First-principles data

Formula  Theory  Remark  Reaction enthalpy at 298 K [kJ/mol]
gas-phase CH4 activation by Pt(CH3)2(CO) through oxidative addition to yield PtH(CH3)3(CO)  PBE0-D3(BJ)//ωB97X-D3(BJ)  the same calculation in ωB97M-V missed its lab check on transition metals' reaction enthalpies; a species has a lower, rearranged form  125.1
PtF6 + AlI3 → PtF5I + AlFI2 (gas-phase ligand exchange)  r2SCAN-D4//ωB97X-D3(BJ)  not checked against measurements; strong spin-orbit coupling is left out  -184.8
the gas-phase ligand exchange SiH3N(CH3)2 + BBr3 → SiH2BrN(CH3)2 + BHBr2  CCSD(T)//ωB97X-D3(BJ)  not checked against measurements  -47.6
protolytic elimination of HCl from WO2ClF + HF to form WO2F2 in the gas phase  PW6B95-D3(BJ)//ωB97X-D3(BJ)  the same calculation in ωB97M-V missed its lab check on transition metals' reaction enthalpies  -0.9